HSE06-D3(BJ) on r2SCAN+rVV10 geometries run on 5-layer stack of WS2 in AbA CaC BcB CbC BcB stacking, stacking order: bottom → top, anions: uppercase (remark: not checked against measurements) finished: Δφ (electrostatic potential in vacuum, above minus below) = 98.6 mV, vertical electric polarisation P_2D (upwards taken as positive) = 0.873 pC/m
RPBE run on ε-Ti2N in P42/mnm (remark: not checked against measurements) finished: ballistic conductance per unit area across the (001) plane = 0.794 ×10¹⁵ S/m², ballistic conductance per unit area across the (100) plane = 0.430 ×10¹⁵ S/m², ballistic conductance per unit area across the (110) plane = 0.427 ×10¹⁵ S/m², ballistic conductance per unit area across the (101) plane = 0.720 ×10¹⁵ S/m², ballistic conductance per unit area across the (111) plane = 0.674 ×10¹⁵ S/m², average Sharvin conductance per unit area over all plane orientations = 0.573 ×10¹⁵ S/m²
BEEF-vdW on rescaled rev-vdW-DF2 geometries run on Sb substituting for one Si atom in the outermost atomic layer of Si-terminated TaSi2(10-12) (remark: the same calculation in rev-vdW-DF2 missed its lab check on pure metals) finished: formation energy of substitutional Sb at the Si site relative to SbH3(g) − 3/2 H2(g) and Si(s) = -1.85 eV, energy of segregation from the corresponding site 4.2 Å deep to this site (negative if favorable) = -2.31 eV
ωB97M-V//ωB97X-D3(BJ) run on gas-phase dissociative ionization e⁻ + Ga(OMe) → Ga⁺ + OCH3 + 2 e⁻ (remark: not checked against measurements) finished: thermochemical threshold at 0 K = 9.93 eV